Calculated properties

r2SCAN predicts that Ba2 La1 Nb4 O15 Ru1(110) (P4/mbm) has a surface energy of 1.07 J m⁻².

r2SCAN+rVV10 gives Au3 Ba4 Ra2 Sb3(0001) (P-3m1) a surface energy of 0.56 J m⁻².

r2SCAN predicts that R8 germanium(12-32) (R-3) has a surface energy of 0.81 J m⁻². Experiment gives Ge (Fd-3m) a surface energy of 1.06 J/m² ({111} implied).

r2SCAN+U predicts that manganese ferrite(110) (Pm) has a surface energy of 1.24 J m⁻².